First-principles data

Crystal, Symmetry, Theory, Remark, Result
In7P3As4, R3m, r2SCAN, doubtful, lattice thermal conductivity along the c axis at 300 K 18.60 W/(m K)
orthorhombic Ta5Cu, Cmmm, HISS, without LO-TO splitting, highest zone-center phonon 199 cm-1